Computed values

crystal; space group; case; functional; remark; total energy with respect to the P3m1 configuration with 7% unlike-atom pairs [meV atom⁻¹]
Se1 Te3 W2; P-6m2, No. 187; P3m1 chemical order, 0% hetero-pairs; PET-MAD-S 1.6 (machine-learned potential); doubtful: it includes the strain energy of another functional's geometry; -1.521